Simulation summary

[r2SCAN] cubic BAs, diffusion of interstitial hafnium, path: the lowest for long-range travel, charge 0 (remark: not checked against measurements): migration barrier at a hydrostatic volumetric strain of -1.5% = 2.394 eV, migration barrier at a hydrostatic volumetric strain of +1.5% = 2.210 eV, migration energy at -2% biaxial strain in the (001) plane for the most favorable orientation = 2.238 eV, migration energy at +2% biaxial strain in the (001) plane for the most favorable orientation = 1.927 eV, lowest migration barrier over all orientations with uniaxial stress along [110] giving -1% strain = 2.382 eV, lowest migration barrier over all orientations with uniaxial stress along [110] giving +1% strain = 2.245 eV
[r2SCAN] argutite (GeO2), diffusion of interstitial silver, path: the lowest for long-range travel along one line, charge +1 (remark: a rival form or path lies close; not checked against measurements): migration barrier at a hydrostatic volumetric strain of -1.5% = 0.233 eV, migration barrier at a hydrostatic volumetric strain of +1.5% = 0.157 eV, Em at -2% biaxial (001) in-plane strain = 0.361 eV, Em at +2% biaxial (001) in-plane strain = 0.148 eV, lowest migration barrier over all orientations with uniaxial stress along [100] giving -1% strain = 0.183 eV, lowest migration barrier over all orientations with uniaxial stress along [100] giving +1% strain = 0.158 eV
[r2SCAN] zinc blende ZnS, diffusion of interstitial indium, path: the lowest for long-range travel, charge +1 (remark: a rival form or path lies close; not checked against measurements): migration barrier at a hydrostatic volumetric strain of -1.5% = 0.424 eV, migration barrier at a hydrostatic volumetric strain of +1.5% = 0.356 eV, migration energy at -2% biaxial strain in the (001) plane for the most favorable orientation = 0.395 eV, migration energy at +2% biaxial strain in the (001) plane for the most favorable orientation = 0.338 eV, lowest migration barrier over all orientations with uniaxial stress along [110] giving -1% strain = 0.366 eV, lowest migration barrier over all orientations with uniaxial stress along [110] giving +1% strain = 0.347 eV
[r2SCAN] cubic Sc2O3 (space group Ia-3), diffusion of interstitial tin, path: the lowest for long-range travel, charge +4 (remark: a rival form or path lies close; not checked against measurements): migration barrier at a hydrostatic volumetric strain of -1.5% = 2.676 eV, migration barrier at a hydrostatic volumetric strain of +1.5% = 2.345 eV, migration energy at -2% biaxial strain in the (001) plane for the most favorable orientation = 2.631 eV, migration energy at +2% biaxial strain in the (001) plane for the most favorable orientation = 2.082 eV, lowest migration barrier over all orientations with uniaxial stress along [110] giving -1% strain = 2.522 eV, lowest migration barrier over all orientations with uniaxial stress along [110] giving +1% strain = 2.427 eV